First-principles data

crystal, system, theory, remark, N 1s core-level binding energy shift from the defect-free crystal [eV], "initial-state component of the nitrogen 1s XPS chemical shift, referenced to the defect-free host [eV]", core-hole screening component of the nitrogen 1s XPS chemical shift vs. the defect-free crystal [eV]
w-AlN, "As(Al), charge -2, atom: N with 3 Al at 1.84 to 1.88 Å and 1 As at 2.02 Å, 2.0 Å from the defect", r2SCAN ΔSCF, such values missed their lab check, -1.22, -0.74, -0.48